DFT results

formula	system	theory	remark	NQCC C_Q for ¹⁷O [MHz]
a-InGaZnO4 (cooling rate 270 K/ps)	O atom (bonded to 3 In; 3.19 Å from the defect) at an O vacancy holding one H (charge -1; as H on metal; the missing O was bonded to 2 In and 1 Ga; nearest metals Zn at 1.7 Å, In at 2.0 Å, In at 2.5 Å, Zn at 3.0 Å and Ga at 3.5 Å)	HSE06 on r2SCAN geometries	such values missed their lab check; a learned potential made the glass; it may ionize in a larger cell; metals trap two of the electrons, and in HSE06 such forms are almost never as stable as charge +1	4.00